{"formula": "beta-Si3N4", "sg": "P6_3/m, #176", "case": "substitutional oxygen impurity at the nitrogen site neighboring a silicon-on-nitrogen antisite defect, minimum-energy configuration at every charge state", "xc": "HSE", "remark": "the supercell may bias an open shell's anisotropy; not checked against measurements", "minimum principal component of the elastic dipole tensor, charge state -1, Fermi level at the valence band maximum (positive for expansion) [eV]": 11.5, "intermediate principal value of the elastic dipole tensor (positive = expansive) for charge state -1, Fermi level at the VBM [eV]": 23.5, "highest principal component of the elastic dipole tensor, P_max (charge state -1, Fermi level at the valence band maximum, positive for expansion of the host) [eV]": 47.0}
{"formula": "cubic BAs", "sg": "F-43m, #216", "case": "hydrogen interstitial, minimum-energy geometry along the jump path", "xc": "GGA-PBEsol", "remark": "not checked against measurements", "minimum principal component of the elastic dipole tensor, charge state +1, Fermi level at the valence band maximum (positive for expansion) [eV]": 4.2, "intermediate principal value of the elastic dipole tensor (positive = expansive) for charge state +1, Fermi level at the VBM [eV]": 4.2, "highest principal component of the elastic dipole tensor, P_max (charge state +1, Fermi level at the valence band maximum, positive for expansion of the host) [eV]": 11.3}